First-principles data

formula, system, theory, remark, log K for binding at 25 °C
[Co(H2O)6]³⁺(aq) + C2H3N3(aq) ⇌ [Co(C2H3N3)(H2O)5]³⁺(aq) + H2O, "ligand, in any protonation state: 1,2,4-triazole", LC-ωPBE-D3(BJ)/SMD//B3LYP-D4 with no outer waters, the same calculation in ωB97M-V/SMD missed its lab check; the method's mean absolute error on like measurements is 8.8 log units, 9.6
aqueous-phase ligand substitution [Sn(H2O)5]²⁺ + NO3⁻ → [Sn(NO3)(H2O)3]⁺ + 2 H2O, "ligand, in any protonation state: nitrate", PBE0-D3(BJ)/SMD//B3LYP-D4 with no outer waters, the same calculation in ωB97M-V/SMD missed its lab check; the method's mean absolute error on like measurements is 8.8 log units, 3.4
[Al(H2O)6]³⁺ + NCS⁻ ⇌ [Al(NCS)(H2O)5]²⁺ + H2O in water, "ligand, in any protonation state: thiocyanate", r2SCAN-D4/SMD//B3LYP-D4 with no outer waters, the same calculation in ωB97M-V/SMD missed its lab check; the method's mean absolute error on like measurements is 8.8 log units, 8.6
formation of [Cu(C3H10N2)(H2O)]⁺ from [Cu(H2O)4]⁺ and C3H10N2 in water with loss of 3 H2O, "ligand, in any protonation state: 1,3-diaminopropane", DLPNO-CCSD(T)/CBS//B3LYP-D4 plus ωB97M-V/SMD solvation with no outer waters, the same calculation in ωB97M-V/SMD missed its lab check; the method's mean absolute error on like measurements is 9.5 log units, 14.8